Simulation summary

DFT-r2SCAN run on BaPd8P4 (I4/m, no. 87) finished: barium 5d density of states at the Fermi energy per eV per barium atom = 0.31, palladium 4d density of states at the Fermi energy per eV per palladium atom = 0.29, phosphorus 3p density of states at the Fermi energy per eV per phosphorus atom = 0.45
DFT-r2SCAN run on FePTe (P21/c) finished: elastic modulus c44 = 107 GPa, elastic modulus c55 = 97.5 GPa, elastic modulus c66 = 125 GPa, elastic modulus c15 = 1.2 GPa, elastic modulus c25 = -12.3 GPa, elastic modulus c35 = -29.3 GPa